Ag5 Pt6(100) surface in C2/m, no. 12, 22.1 Å thick film by HSE (remark: doubtful: the k-mesh, or the interpolation on it, may be too coarse) => work function 5.27 eV
Al5 Cu1 Ir4(110) surface in P4/mmm, no. 123, 8.4 Å thick film by SOGGA => work function 5.01 eV
Cu1 Nb2 Ti1(110) surface in P4mm, no. 99, 4.6 Å thick film by BEEF-vdW => work function 4.40 eV
ordered Ba0.75Sr0.25(001) surface in Cmcm, no. 63, 13.7 Å thick film by GGA-PBEsol => work function 2.51 eV
Ba1 Hf1 P2(11-20) surface in R-3m, no. 166, 5.8 Å thick film by r²SCAN => work function 3.32 eV
Pd1 Se2 Sn1, thin (11-20)-oriented layer, thickness t ≈ 8 Å (ordered-cell indices), Fe substitution at the outermost Sn sites by r²SCAN => work function 5.35 eV
Mg4Zr5 in I4/mmm, (100) surface, 9.4 Å film by r²SCAN => work function 3.36 eV
Al2 Ru3 W1(101) surface in P4/mmm, no. 123, 11.4 Å thick film by HSE => work function 4.11 eV
Ca4 Pd1 Pt2(0001) surface in R-3m, no. 166, 7.9 Å thick film by LDA => work function 2.68 eV
Nb1 Pt1 Si1(010) surface in Pnma, no. 62, 3.8 Å thick film by HSE => work function 4.47 eV
Al2 Hf3(100) surface in P42/mnm, no. 136, 15.0 Å thick film by r²SCAN => work function 3.81 eV
Eu1 Ni1 Si2(001) surface in Cmcm, no. 63, 8.0 Å thick film by HSE (remark: not the ground state) => work function 4.05 eV